Simulation summary

## Cu2In2STeSe2 in C2
hybrid DFT (HSE06) results
remark: doubtful: it includes the strain energy of another functional's geometry
formation energy referenced to the C2 phases of Cu2In2SSe3 and Cu2In2STe3: 5.248 meV/atom